Simulation summary

- AlNb3C2N2 (P3m1, trigonal), neutral vacant nitrogen site (next to 3 Al and 1 Nb), 32-site supercell: rev-vdW-DF2 D(E) averaged from about 0.4 eV below to about 0.4 eV above E_F 0.505 states/eV per atom
- Ru6ZrP4 (P-6m2, hexagonal), neutral vacant ruthenium site (11-fold site), 33-site supercell: r2SCAN+D3(BJ) D(E) averaged from about 0.4 eV below to about 0.4 eV above E_F 0.395 states/eV per atom
- GaCu2AgSc4 (R-3m, rhombohedral), lithium dopant on a silver site, 1 out of 4: GGA-PBEsol D(E) averaged from about 0.4 eV below to about 0.4 eV above E_F 0.874 states/eV per atom
- 4H-Ag (P63/mmc, hexagonal), gallium on a lattice site (site 2 of 2), 6.25% Ga-doped: r²SCAN D(E) averaged from about 0.4 eV below to about 0.4 eV above E_F 0.303 states/eV per atom
- Ca5AuSi2 (Fmmm), Bi substituting for Si, 1 in 8: SOGGA (remark: doubtful: the average over energy may be far from the value at the Fermi level itself, and can even change the other way) D(E) averaged from about 0.4 eV below to about 0.4 eV above E_F 0.561 states/eV per atom
- Al6Cu2Mo (P-3m1, trigonal), tungsten dopant on a molybdenum site, 1 out of 4: SCAN D(E) averaged from about 0.4 eV below to about 0.4 eV above E_F 0.388 states/eV per atom
- MoHfN2 (P-6m2, hexagonal): r²SCAN D(E) averaged from about 0.4 eV below to about 0.4 eV above E_F 0.421 states/eV per atom
- Sn4Pt3IrMn4 (P-43m, cubic): GGA-PBEsol D(E) averaged from about 0.4 eV below to about 0.4 eV above E_F 0.678 states/eV per atom, near-E_F spin polarization -17.99 %, isotropic shear modulus μ (Hill approximation) 29.75 GPa, Young's modulus E in the Hill approximation 82.66 GPa, highest phonon frequency at q = 0 for the cell used in the calculation 204.0 cm-1, maximum local spin moment 3.620 μ_B
- GaPd2Mg (P4/mmm, tetragonal), neutral gallium-on-palladium antisite, 32-site supercell: vdW-DF-C09 D(E) averaged from about 0.4 eV below to about 0.4 eV above E_F 0.362 states/eV per atom
- Ti4N (Cmmm, orthorhombic): r2SCAN+D3(BJ) D(E) averaged from about 0.4 eV below to about 0.4 eV above E_F 0.740 states/eV per atom
- Cr2CoC (Pnma): mBEEF D(E) averaged from about 0.4 eV below to about 0.4 eV above E_F 0.900 states/eV per atom
- AlZr3C2 MAX phase, chlorine dopant on a carbon site, 1 out of 12: r2SCAN+D3(BJ)+SOC D(E) averaged from about 0.4 eV below to about 0.4 eV above E_F 0.324 states/eV per atom